amorphous HfO2 on amorphous InGa3Zn2O8, O atom (bonded to 3 Hf at 2.05 to 2.11 Å; 4.0 Å from the defect's centre; 3.9 Å into the amorphous HfO2 from the interface) at an O vacancy (charge +2; 5.8 Å into the amorphous HfO2 from the interface) in a stack
functional: r²SCAN ΔSCF on HSE06 geometries
remark: atoms' shifts narrowly missed their lab check; one small model of the interface; includes this model's interface dipole
O 1s chemical shift from the average binding energy in the bulk-like region of the amorphous InGa₃Zn₂O₈ in the absence of the defect: -0.68 eV